DFT results

According to PET-OMAD-S (machine-learned potential), Rb3KH4 (space group Pm-3m) has a formation energy of -0.19 eV/atom.
According to PET-OMat-S (machine-learned potential), Hf2Nb2C3N (space group Pmmm) has a formation energy of -0.95 eV/atom.